hexagonal ordered Hf0.5Zr0.5As0.5P0.5 (P-6m2, no. 187), sulfur-on-phosphorus substitution, 1 in 8 by r²SCAN → substitutional energy -0.12 eV